r2SCAN gives wurtzite AlN with Gd on 33.3% of the cation sites ((0001) film at -3% biaxial strain, one quasi-random Al32Gd16N48 cell) (remark: the same calculation in r2SCAN+rVV10 missed its lab check) an ε_∞,⊥ of 5.45 and an out-of-plane optical dielectric constant (parallel to c) of 5.49.
r2SCAN gives hcp Ru(11-20) with 7.5 nm⁻² of O, randomly deposited and then annealed (average of 2 samples, 80 Å² surface supercell) (remark: not checked against measurements) a k∥-conserving fraction of electron reflection of 0.46 and a R_inter (fraction of electrons reflected into another band) of 0.55.
ωB97X-D3(BJ) predicts that gaseous RuBr(CO)2 (name: bromodicarbonylruthenium) has a ZPVE of 0.480 eV, a lowest vibrational frequency in the harmonic approximation of 42 cm^-1 and a highest harmonic vibrational frequency of 2173 cm^-1.
r2SCAN+rVV10 gives a wurtzite-type AlN(0001) layer contacted on both sides by grounded WSi2(110) electrodes (8 cation planes thick, tetragonal WSi2 strained to fit the film, abrupt single-domain model) (remark: not checked against measurements) a mean cation–anion relative polar displacement along the plane normal in the bulk of 0.59 Å.
HSE06 predicts that an O vacancy defect complexed with P on the Si site in alpha-quartz silicon dioxide (spin magnetic moments of 0 and 1 μB in charge states +3 and +2, respectively, metastable in charge state +3) (remark: the pair isn't bound at some charges; an unsure charge correction; such energies were too low in their lab check) has a vertical emission energy for recombination of a conduction band electron with the defect in charge state +3 of 4.13 eV and a vertical hole photoionization energy of the defect in charge state +3 of 3.69 eV.
PBE0-D3(BJ)//ωB97X-D3(BJ) gives the appearance of O⁺ from gaseous SiOCl under electron impact (co-products: SiCl + 2 e⁻) (remark: not checked against measurements) a 0 K thermochemical limit for the reaction of 19.31 eV.
detailed balance with unit sticking on optB88-vdW//rev-vdW-DF2 gives Al(CH3CH(CH2)CH3)2(Me-amd) adsorbed on Al-terminated RuAl(100) (Me-amd: N,N'-dimethylacetamidinate) (remark: the same calculation in rev-vdW-DF2 missed its lab check on binding energies) a desorption rate constant at 200 °C, log10(k/s⁻¹) of 0.7, a desorption rate constant at 300 °C, log10(k/s⁻¹) of 4.3 and a desorption rate constant at 400 °C, log10(k/s⁻¹) of 6.8.
ωB97M(2)//PBE0-D3(BJ) predicts that the gas-phase reaction Ta(OtBu)5 + H2O → Ta(OH)(OtBu)4 + tBuOH (remark: not checked against measurements) has a ΔH_rxn at 298 K of 7.1 kJ/mol.
r2SCAN gives B on Si's site next to C on Si's site in 4H-SiC (P63mc) (4H polytype, charge +1, C1 symmetry, local vibrational mode: the 3rd highest of 5 found about its light atoms, mostly of atoms other than the defect's C and B, in a phonon gap) (remark: its lab check passed, but had no case like this; the structure may be metastable in r2SCAN; the structure changed as it relaxed; further local modes may be missing) a ¹²C→¹³C isotope shift of the harmonic frequency for one C atom 1.85 Å from the defect's C of -13.6 cm^-1.
scalar-relativistic Hartree-Fock gives a single gas-phase pair of neutral Al and Bi atoms (lowest-lying state found, classical elastic scattering, repulsive part of the interaction, vs. relative kinetic energy) (remark: not checked against measurements) a transport cross-section σ_tr at E = 100 eV of 4.29 Å², a transport cross-section σ_tr at E = 300 eV of 2.61 Å², a transport cross-section σ_tr at E = 1000 eV of 1.37 Å² and a transport cross-section σ_tr at E = 3000 eV of 0.678 Å².
r2SCAN+rVV10 gives a shorted capacitor of wurtzite Al0.67Sc0.33N (0001) between W(110) electrodes (8 cation planes thick, ordered alloy with zigzag chains of the rarer cation, bcc W strained to fit the film, abrupt single-domain model) (remark: not checked against measurements) a minimum principal strain of the electrode matched to the film (tensile positive) of -4.7 % and a major principal strain imposed on the electrode to fit the film (positive in tension) of 3.2 %.
PBE0-D3(BJ) gives the gas-phase reaction Ti(NMe2)4(OH2) → Ti(NMe2)4 + H2O (remark: a ligand is only loosely held) a d(Ti-O) to the leaving ligand in the reactant of 3.674 Å, a total Wiberg-Mayer bond order to the leaving ligand of 0.00, a net charge on the dissociating ligand in the undissociated reactant from Bader analysis of -0.04 e and a D_e to unrelaxed fragments of 34 kJ/mol.
HSE06 predicts that Ga on Si's site next to interstitial C in diamond cubic Si (Fd-3m) (charge 0, spin 1/2, about C2v symmetry, nucleus: Si with 1 Ga at 2.32 Å and 3 Si at 2.33 to 2.34 Å, 3.51 Å from the atom with the most spin, mean of 2 alike) has a Voronoi spin population of the atom of 0.035 electrons, a s-orbital spin population in the atom's PAW sphere of 0.005 electrons and a p-orbital spin population in the atom's PAW sphere of 0.014 electrons.
LAK on r2SCAN geometries gives a Zn atom (bonded to 4 O; 3.62 Å from the defect) at an O vacancy holding one H (charge +1; as H on metal; the missing O was bonded to 2 In and 2 Ga; nearest metals Ga at 1.9 Å, In at 2.2 Å, Ga at 2.6 Å, In at 2.8 Å and In at 3.5 Å) in InGaZnO4 quenched into the amorphous state at 270 K ps⁻¹ (remark: such values missed their lab check; a learned potential made the glass) a QCC C_Q for Zn-67 of 14.3 MHz.
RPBE//rev-vdW-DF2 gives the bimolecular surface reaction of Al(CH3)3Cl and Rh(CO)2 adsorbates to Al(CH3)2Cl and Rh(CH3)(CO)2 adsorbates on the (211) face of rhodium (remark: this method puts whole depositions too far uphill; a pose with a barely broken bond is lower) a ΔE_rxn (species adsorbed separately) of -1.27 eV.
r2SCAN+rVV10 gives fluorinated m-HfO2(-111) (18.3 F/nm²) with adsorbed CHF3 (0.76 intact molecules per nm²) (remark: the surface is metastable, as it has a lower form) a Bader charge on the adsorbate (net, positive for electron loss) of 0.02 e and a vacuum level shift upon adsorption of -0.26 eV.